[HSE06] PbFCl-type SrClF: calculated electronic band gap = 7.4 eV
[HSE06] LuAuO2 (space group R-3m): calculated electronic band gap = 3.5 eV
[HSE06] Pb4SnTeS4 (space group R3m, #160): calculated electronic band gap = 0.7 eV
[DD-r2SCANH with spin-orbit coupling] HgCd4Se4S (space group Imm2, #44): calculated electronic band gap = 1.4 eV